Computed values

crystal & case & method & QTAIM charge of the Li atom with the defect in the +1 charge state [e] \\
\hline
zinc-blende gallium(III) antimonide & Li interstitial defect & r2SCAN+rVV10 & 0.88 \\